DFT results

crystal & system & functional & E_vac − E_CBM [eV] \\
\hline
zinc-blende Si0.5Ge0.5(110) slab & H-terminated 4.0 Å slab & DFT (PBE) & 2.9 \\